At the r2SCAN+rVV10 level, the reaction O-H* + RuCp2 → O-Ru(C5H5)* + CpH (RuCp2 = bis(cyclopentadienyl)ruthenium) on amorphous Al2O3 surface with an OH density of 7.2 nm⁻² (simulation cell cross-section 1.11 nm²) (remark: one patch of a glass that a learned potential made; the slab has a lower form) shows a H–C separation at the saddle point for the bond that forms of 1.12 Å, a Ru–O separation at the saddle point for the bond that forms of 3.00 Å, a d_TS(O–H) of the bond cleaved in the reaction of 1.99 Å, a smallest of the 5 scissile ruthenium–carbon bond distances at the transition state of 2.19 Å, a longest ruthenium–carbon distance in the transition state among the 5 such bonds broken in the reaction of 2.42 Å and a lower bound on the saddle-point imaginary frequency of 107 1/cm. At the a collision-limit estimate on ωB97M(2)//PBE0-D3(BJ) level, the gas-phase reaction V(CF3)4 → V(CF3)3 + CF3 (remark: not checked against measurements; the functionals disagree widely; a species has a lower, rearranged form) shows a log10(k∞,max/s⁻¹) at 200 °C of -6.3, a log10(k∞,max/s⁻¹) at 300 °C of -1.6 and a log10(k∞,max/s⁻¹) at 400 °C of 1.7. At the harmonic transition-state theory on r2SCAN+rVV10//rev-vdW-DF2 level, the reaction Ru(chd)(CO)3* → Ru(chd)(CO)2* + CO* on Ru(0001) precovered with 3.8 NH per nm² (1.59 nm² cell, chd: 1,3-cyclohexadiene) (remark: the same calculation in rev-vdW-DF2 missed its lab check on clean surfaces' barriers; may be too fast, as any rise to the separated fragments isn't counted) shows a log10 k_f(200 °C) in s⁻¹ of 12.2, a log10 k_f(300 °C) in s⁻¹ of 12.4, a log10 k_f(400 °C) in s⁻¹ of 12.5 and a log10 γ (reaction probability per gas-phase collision with the surface, no blocking by the layer, 300 °C) of 0.0. According to r2SCAN+rVV10, AlMeCl2 adsorbed on hydroxylated monoclinic ZrO2(-111), with 4.5 bridging OH per nm² (coverage 0.75 per nm², intact) (remark: a bond of the surface opens) has an adsorbate net charge from Bader analysis of 0.12 e and an adsorption-induced vacuum level shift of 0.63 eV. According to r²SCAN, AlRu (space group #221) (pulled along [111] under a steady isostatic pressure of 8 GPa, otherwise free to deform, stress and strain zeroed after pressurization) (remark: run without spin, though a magnetic state lies lower at the highest stress) has an enthalpy per atom at 1% tensile strain relative to zero strain of 1.4 meV/atom, an enthalpy per atom at 2.5% tensile strain relative to zero strain of 8.5 meV/atom, an enthalpy per atom at 5% tensile strain relative to zero strain of 31.5 meV/atom, an enthalpy per atom at 7.5% tensile strain relative to zero strain of 65.5 meV/atom, an enthalpy per atom at 10% tensile strain relative to zero strain of 107.6 meV/atom and an enthalpy per atom at 12.5% tensile strain relative to zero strain of 155.1 meV/atom. At the PBEsol ΔSCF on r2SCAN+rVV10 geometries level, an Al atom (bonded to 3 C, and to 2 O of the surface) of intact adsorbed AlMe3 on hydroxylated monoclinic HfO2(-111) surface (2.3 terminal OH/nm², 2.3 bridging OH/nm²) (coverage 0.76 × 10¹⁴ cm⁻²) (remark: its lab check passed, but had no case like this; its calibration, in a metal, may not carry over) shows an Al 2p3/2 core-level binding energy (CLBE, from the surface's pre-adsorption vacuum level, aligned to one measured peak) of 78.09 eV. According to PBE0-D3(BJ)/SMD//B3LYP-D4 with no outer waters, the aqueous half-reaction [Mn(OH)(H2O)5]²⁺ + H⁺ + e⁻ ⇌ [Mn(H2O)6]²⁺ (remark: the same calculation in ωB97M-V/SMD missed its lab check; the method's mean absolute error on like measurements is 0.38 V) has a standard redox potential (vs. SHE) of 1.71 V. At the r2SCAN + defect scattering theory level, a Mo_i center in Mo5Si3 (space group #140) (with one Si atom displaced off-site) (remark: not checked against measurements; less reliable, as a host atom has left its site) shows a Tr(Δρ_0)/(3c) (c → 0) of 113 μΩ cm per at.%, a Δρ_0,a/c in the dilute limit of 104 μΩ cm per at.% and a Δρ_0,c per at.% in the dilute limit of 132 μΩ cm per at.%. According to optB88-vdW on rev-vdW-DF2 geometries, an ordered monolayer of the phosphonic acid C12H27O3P (R-PO(OH)2 → RPO3H* + H*, R = dodecyl, H* on a surface anion) on adsorbate-free monoclinic WO3(001) surface (2-molecule cell, 3.69 molecules/nm²) (remark: not checked against measurements; protons moved, so the layer isn't quite the equation's product) has an average reaction energy per adsorbate (uncoated surface and gas as reference, negative = favourable) of -3.34 eV. According to LDA, La-doped, O-deficient anatase TiO2 (2 La_Ti + 1 V_O in 8 f.u.) (most stable arrangement identified, P1 cell fully relaxed at 0 GPa, ideal anatase axis convention with a ≤ b) (remark: not checked against measurements; the anatase cell is probably only metastable; the anatase cell is partly reconstructed; an anion lies between two sites, so this means little; includes local shifts around the defects) has an average Ti polar off-centering along a of 0.003 Å, an average polar shift of Ti in the b direction of 0.106 Å, a mean Ti polar displacement ⟨u_c⟩ of 0.142 Å and an ionic dipole moment per unit volume from formal charges of 27.5 μC/cm². According to ωB97M-V//ωB97X-D3(BJ), gaseous ZrBr4 (name: zirconium tetrabromide) has a Br 4p character of the orbital vacated on vertical ionization of 100 % and a root-mean-square radius of the orbital emptied on vertical ionisation of 2.6 Å. According to ωB97M-V//ωB97X-D3(BJ), gaseous WCl2Br⁺ (triplet, cation of: bromodichlorotungsten) (remark: the singlet is spin-contaminated, so the true gap may differ much; a ground state's spin is unsure) has a triplet-to-singlet electronic energy change of 0.03 eV. At the non-spin-polarized r2SCAN+rVV10//rev-vdW-DF2 level, the reaction AlH2(acac)* → AlH(acac)* + H* on θ-CuAl2(001) (acac: acetylacetonate) (remark: the same calculation in rev-vdW-DF2 missed its lab check; these minima needn't be the lowest) shows an E_a (forward, from the last local minimum before the TS) of 0.543 eV and a reverse barrier height measured from the first local minimum past the saddle point of 0.063 eV. At the CCSD(T)//ωB97X-D3(BJ) level, the gas-phase ion-pair formation e⁻ + CHBrI → CBrI⁺ + H⁻ + e⁻ (remark: not checked against measurements) shows a thermochemical reaction threshold ΔE(0 K) of 11.49 eV. According to LAK on r2SCAN geometries, an In atom (bonded to 5 O; to 6 O without the defect; 3.84 Å from the defect) at an O vacancy (charge +2; the missing O was bonded to 3 In; nearest metals In at 2.5 Å, In at 2.9 Å, In at 3.2 Å, In at 3.6 Å and In at 3.8 Å) in am-In2O3 (remark: such values missed their lab check, which had only other elements; a learned potential made the glass; includes a lasting rearrangement of the glass) has a C_Q (e²qQ/h) of ¹¹⁵In of -210 MHz. At the r²SCAN level, nitrogen incorporated in place of oxygen in an amorphous oxide of In, Ga and Zn in the atomic ratio 1:2:1 (at an O site with original bond lengths of 1.82 and 1.90 Å (Ga–O) and 2.20 Å (In–O)) (remark: a learned potential made the glass; not checked against measurements, and a related check on crystals missed; one site in one model) shows a ΔE_rxn of O vacancy filling (½N2 reference, charge 0 → -1, E_F = E_C, negative when favored) of 0.05 eV and a ΔE_rxn of O vacancy filling (½N2 reference, charge +2 → -1, E_F = E_C, negative when favored) of 0.47 eV.